Calculated properties

## (0001) face of hexagonal-phase La2O3 after hydroxylation, with OH at an areal density of 10.0 nm⁻², N atom (in C7H11HfN; bonded to 2 C and Hf; accepting 2 H bonds from O) of the adsorbed product of the step O-H* + O-Hf(C5H5)(NMe2)2* → (O)2Hf(C5H5)(NMe2)* + HNMe2 (earlier: HfCp(NMe2)3 binds at O-H and loses NMe2 as HNMe2), coverage 0.83 per nm²
HSE06 ΔSCF on r2SCAN+rVV10 geometries results
remark: not checked against measurements; one of several forms of this termination; the surface is metastable, as it has a lower form; the product may have lower forms; a little less sure, as it converged slowly
N 1s CLS referenced to N bonded to 2 C and Hf in free CpHf(NMe2)3, average of 3 like atoms: -0.86 eV

## AlNb3 (space group No. 223), free-standing wire, 0.92 nm across and running along [110],, 28 atoms per repeat, as Al7Nb21, 300 K, current along the wire
PBEsol + non-self-consistent spin-orbit coupling on rescaled r2SCAN geometries results
remark: not checked against measurements; functionals differ widely on its moments; run without spin, though it may be magnetic
Sharvin conductance: 1.33 G₀
ballistic conductance per unit cross-sectional area: 0.156 ×10¹⁵ S/m²
ratio of ballistic conductance per cross-sectional area to that of the bulk: 0.167
conductivity relative to bulk at the same constant relaxation time: 0.0487

## amorphous In-Ga-Zn oxide (In:Ga:Zn = 1:4:1), Ga atom (bonded to 4 O; 3.29 Å from the defect) at interstitial H (charge -1; as H on metal; nearest metals Ga at 1.8 Å, In at 1.9 Å, Ga at 2.2 Å, Ga at 3.2 Å and Ga at 3.3 Å)
HSE06 on r2SCAN geometries results
remark: such values missed their lab check; a learned potential made the glass; usually not the lowest form at this charge; includes a lasting rearrangement of the glass
⁷¹Ga quadrupolar coupling constant C_Q: -14.2 MHz

## reaction Hf(cyclo[CCHCHCHCH])Cp(NH)Cl* → Hf(cyclo[CCHCHCHCH])CpCl* + NH* on Hf/N-terminated HfN(100)
RPBE//rev-vdW-DF2 results
activation energy from the adsorbed reactant: 1.89 eV